At the r2SCAN+U shifted to the HSE06 gap level, TaFeSr2O6 in No. 14 shows a long-wavelength index of refraction of 2.10, an electronic contribution to the dielectric constant of 4.40, an index of refraction n for 589 nm light of 2.16, a long-wavelength birefringence of 0.009, a Δn at 589 nm of 0.009 and a ν_d of 22.
At the r2SCAN meta-GGA level, Ag2MnGeS4 in I-4 shows a volume of 22 Å^3/atom.
According to r2SCAN meta-GGA, InRhNi2B in No. 123 has a minimum Ni–B interatomic distance of 1.96 angstrom, a minimum Rh–B interatomic distance of 2.03 angstrom and a minimum Rh–In interatomic distance of 2.77 angstrom.
According to r2SCAN meta-GGA, LiCuPu2O2Se2 in P-4m2 has an energy separation between the spin-up and spin-down valence band maxima of 1.01 eV and an absolute difference between majority- and minority-spin CBM energies of 1.09 eV.
According to r2SCAN meta-GGA, Cr5Al in Cmmm has a CIE L* of 76, a CIELAB a* (+ red, − green) of 3, a yellowness (b*) of 0.00 and a chroma in the CIE L*a*b* colour space of 3.
At the r2SCAN meta-GGA level, Zn4WHf in No. 216 (remark: metallic, and in good metals electrons carry most of the heat) shows a Pugh ratio (K/G) of 1.61, a v_l of 4.99 km/s, a sound velocity v_T (shear mode) of 2.91 km/s, an average elastic wave velocity v_m of 3.23 km/s, a Debye temp. of 392 K and a glass limit of κ_lat of 1.0 W/m·K.
At the r2SCAN meta-GGA level, Mo2Ta in No. 164 shows a minimum Ta–Mo interatomic distance of 2.75 angstrom and a shortest Mo–Mo distance of 2.76 angstrom.
According to r2SCAN+rVV10, SnBaSeS in No. 186 has a hole effective mass in the ab plane of 0.23 mₑ and a m_h* along c of 0.21 mₑ.
According to r2SCAN meta-GGA, Y2MnO2Se2 in P-4m2 has an electron effective mass in the ab plane of 1.8 mₑ and an electron effective mass along the c axis of 44 mₑ.
According to r2SCAN meta-GGA, NbPt2Ge in No. 51 has an imaginary dielectric function ε_2 (interband only) at 3 eV of 20 and an imaginary dielectric function ε_2 (interband only) at 5 eV of 14.
According to r2SCAN meta-GGA, InRu2Y6 in No. 71 has an unscreened free-electron (Drude) plasma energy of 1.57 eV, a lowest of the three principal unscreened plasma energies of 1.38 eV, an energy of the lowest-lying plasmon of 12.21 eV, an α_s (opaque sample) of 43 %, a visible light transmittance of a 10 nm film of 22 % and a hyperbolic bandwidth of 0.00 eV.
At the r2SCAN+rVV10 level, C12H14N4NiO6 in No. 2 shows a m_e* (DOS) of 1.5 mₑ, an effective density of states for electrons at T = 300 K of 4.8e+19 per cm³, a CB1–CB2 separation within the CBM spin channel of 0.12 eV, a separation between the spin-up and spin-down conduction band minima of 0.02 eV, a hole effective mass m_h* of 16 mₑ and a density of states effective mass of holes of 8.7 mₑ.
At the r2SCAN + SOC level, TlRbCsCl3 in No. 11 shows a valence-band spin splitting of 0.00 meV, an α (VB spin splitting) of 0.00 eV Å, a spin-orbit-induced spin splitting in the conduction band of 0.00 meV and a conduction band spin splitting parameter α_c of 0.00 eV Å.
According to r2SCAN meta-GGA, AlMnHf2 in No. 123 has an imaginary dielectric function ε_2 (interband only) at 0.5 eV of 25, an imaginary dielectric function ε_2 (interband only) at 0.75 eV of 18, an imaginary dielectric function ε_2 (interband only) at 1 eV of 16, an imaginary dielectric function ε_2 (interband only) at 1.25 eV of 19, an imaginary dielectric function ε_2 (interband only) at 1.5 eV of 21 and an imaginary dielectric function ε_2 (interband only) at 2 eV of 28.
At the r2SCAN meta-GGA level, Ti2TaCu in P4/mmm shows a 3d-projected electron count per Ti site in the occupied bands of 2.9, a normalized first moment of the occupied Ti 3d projected density of states about E_F of -1.67 eV, a 5d-projected electron count per Ta site in the occupied bands of 4.1, a normalized first moment of the occupied Ta 5d projected density of states about E_F of -2.07 eV, a 3d-projected electron count per Cu site in the occupied bands of 9.6 and a normalized first moment of the occupied Cu 3d projected density of states about E_F of -3.64 eV.
At the r2SCAN+rVV10 level, BaHgI4 in I41/amd shows an average net Bader charge per Ba atom of 1.52 e, an average net Bader charge per Hg atom of 0.48 e and an average net Bader charge per I atom of -0.50 e.